Compound & Symmetry & Case & Theory & Remark & Result & lab value \\
\hline
Ti4CN3 & Cmmm & +3.6% uniaxial deformation along [001] & LDA & - & density of states within about 0.2 eV of the Fermi level 0.392 states/eV per atom & - \\
MoFeB8 & C2/m & -2.25% uniaxial deformation along [010] & PBE & - & density of states within about 0.2 eV of the Fermi level 0.127 states/eV per atom; energy relative to the unstrained cell 5.988 meV/atom; uniaxial stress, positive in tension -10.53 GPa & - \\
rock-salt EuS & Fm-3m & +1.6% uniaxial strain along [111], other dimensions held & PBEsol & doubtful & density of states within about 0.2 eV of the Fermi level 0.696 states/eV per atom; spin polarisation near the Fermi level 82.75 % & - \\
CeNi2Ge2 & I4/mmm & - & r2SCAN & doubtful & density of states within about 0.2 eV of the Fermi level 1.195 states/eV per atom & - \\
W2TaN3 & P-6m2 & - & PBE & - & density of states within about 0.2 eV of the Fermi level 0.467 states/eV per atom; Drude plasma energy (mean over directions) 5.835 eV; Drude plasma energy (in the basal plane) 6.226 eV; resistivity times mean free path, ρλ (mean over directions) 8.243 10⁻¹⁶ Ω m²; resistivity times mean free path, ρλ (in the basal plane) 7.265 10⁻¹⁶ Ω m²; resistivity times mean free path, ρλ (along c) 11.28 10⁻¹⁶ Ω m² & - \\
CoNi2Cu3Sn2 & Pm & +3% uniaxial deformation along [100] & PW91 & - & density of states within about 0.2 eV of the Fermi level 0.601 states/eV per atom & - \\
rock salt TiN & Fm-3m & under +4.5% shear between [001] and [110] & LDA (VWN) & - & density of states within about 0.2 eV of the Fermi level 0.424 states/eV per atom; mean Fermi velocity 6.944 10⁵ m/s & - \\
C54-TiSi2 & - & under biaxial strain of -1% in the (001) plane & LDA & - & density of states within about 0.2 eV of the Fermi level 0.361 states/eV per atom; energy relative to the unstrained cell 3.170 meV/atom; mean in-plane stress, positive in tension -3.779 GPa & - \\
TaWMo2P4 & Amm2 & (001) plane strained biaxially by +2%, remaining dimensions unchanged & PBEsol & - & density of states within about 0.2 eV of the Fermi level 0.471 states/eV per atom; energy relative to the unstrained cell 20.32 meV/atom; mean in-plane stress, positive in tension 10.89 GPa & - \\
LiNi2Sn & Fm-3m & using the MnNi2Sn cell parameters & TPSS & - & density of states within about 0.2 eV of the Fermi level 0.651 states/eV per atom; mean Fermi velocity 5.153 10⁵ m/s; largest spin moment on one atom 0.000 μB & - \\
Ti3VO6 & R3 & - & r2SCAN & doubtful & density of states within about 0.2 eV of the Fermi level 0.204 states/eV per atom; spin polarisation near the Fermi level -91.62 % & - \\
Pt3PdGeSi3 & Pm & - & RPBE & - & density of states within about 0.2 eV of the Fermi level 0.265 states/eV per atom & - \\
Cd2Sn2Se3S & I4/mmm & 1 GPa & r2SCAN+rVV10 & - & density of states within about 0.2 eV of the Fermi level 0.162 states/eV per atom & - \\
MoRu2Al & Fm-3m & - & LDA & - & density of states within about 0.2 eV of the Fermi level 0.873 states/eV per atom; mean Fermi velocity 2.630 10⁵ m/s & - \\
WTiO4 & Cmmm & +3% biaxial strain in the (010) plane, other dimensions held & TPSS & - & density of states within about 0.2 eV of the Fermi level 0.677 states/eV per atom & - \\
LiPd4CuAl2 & R-3m & using the LiPd4AgAl2 cell parameters & PBEsol & - & density of states within about 0.2 eV of the Fermi level 0.425 states/eV per atom & - \\
ordered Sn0.4Si0.6 & Cm & under biaxial strain of -2% in the (001) plane & PBE & doubtful & density of states within about 0.2 eV of the Fermi level 0.099 states/eV per atom & - \\
VSn2S5Se & P3m1 & - & rev-vdW-DF2 & - & density of states within about 0.2 eV of the Fermi level 0.248 states/eV per atom; spin polarisation near the Fermi level 90.56 %; largest spin moment on one atom 1.169 μB & - \\
LaB6 & Pm-3m & - & BLYP & - & density of states within about 0.2 eV of the Fermi level 0.148 states/eV per atom; shear modulus (Hill average) 125.4 GPa; Young's modulus (Hill average) 300.2 GPa; elastic constant C11 445.1 GPa; elastic constant C12 24.84 GPa; elastic constant C44 87.60 GPa & Young's modulus = 479 GPa (298 K), C11 = 453 GPa, C12 = 18 GPa (single crystal, 200 K, ultrasonic), C44 = 84 GPa (single crystal, 200 K, ultrasonic) \\
Sb2B3N5 & R3m & 2.5 GPa & PBEsol & - & density of states within about 0.2 eV of the Fermi level 0.264 states/eV per atom & - \\
Au3In2Ag & C2/m & - & r2SCAN & - & density of states within about 0.2 eV of the Fermi level 0.264 states/eV per atom & - \\
ordered Zr0.5Ti0.5N & P-6m2 & initial structure: P-6m2 & PBE & - & density of states within about 0.2 eV of the Fermi level 0.287 states/eV per atom & - \\
hexagonal HfB2 & - & -1.6% uniaxial deformation along [0001] & SCAN & - & density of states within about 0.2 eV of the Fermi level 0.097 states/eV per atom; energy relative to the unstrained cell 3.549 meV/atom; uniaxial stress, positive in tension -6.956 GPa & - \\
CoAl & C2/m & under biaxial strain of +2% in the (010) plane & PBEsol & - & density of states within about 0.2 eV of the Fermi level 0.781 states/eV per atom; spin polarisation near the Fermi level -18.83 %; largest spin moment on one atom 0.364 μB & - \\